Calculated properties

When monoclinic BiSbSe₂S in C2/m is calculated with r²SCAN+D4, the magnetic moment is 0.0 μB per atom. When trigonal KBiO₃ in P3̄c1 is calculated with hybrid DFT (HSE06), the magnetic moment is 0.0 μB per atom. We ran revTPSS on orthorhombic Mo₁₆Ga₇B₁₆ in Pmm2 and found that its magnetic moment is 0.0 μB per atom. When tetragonal CaCuN in P4₂/mmc is calculated with DFT (r2SCAN), the magnetic moment is 0.0 μB per atom.